First-principles data

Crystal; Functional; Remark; Result
a single Bi adatom on Si(111), with one F on each top Si atom; HSE06//r²SCAN+rVV10; "the same calculation in r2SCAN+rVV10 missed its lab check on barriers; the adatom is metastable, as it's lower once it enters or rearranges the surface; an idealized termination"; lowest-barrier direction's hop activation energy 0.001 eV
isolated Ru_ad on Cu(111) with a 1/4 ML Cl adlayer; RPBE; "not checked against measurements; the search for paths was incomplete; the adatom is metastable, as it's lower once it enters or rearranges the surface; the added element's arrangement is assumed"; lowest-barrier direction's hop activation energy 0.407 eV
single Ti atom adsorbed on the Al(111) surface at a biaxial tensile strain of 1.5%; DFT (PBEsol); not checked against measurements; "lowest-barrier direction's hop activation energy 0.185 eV; adatom–surface atom exchange barrier, Eex 0.421 eV"
Mn/Rh(110) (single adatom); RPBE; the same calculation in r2SCAN+rVV10 missed its lab check on barriers; "lowest-barrier direction's hop activation energy 0.311 eV; Ed (hopping, second easiest direction) 1.134 eV; adatom–surface atom exchange barrier, Eex 0.680 eV"